Computed values

formula & symmetry & method & volume [Å³ per atom] \\
\hline
As1 P1 Sc2 & No. 166 & DFT (r2SCAN) & 19.6 \\
Al2 Au1 Ti2 & No. 127 & DFT (r2SCAN) & 16.6 \\
Ba2Zn3GaSn4 & P-4m2 & DFT (r2SCAN) & 26.0 \\
Nb1 Ti3 Zn2 & No. 65 & DFT (r2SCAN) & 16.0 \\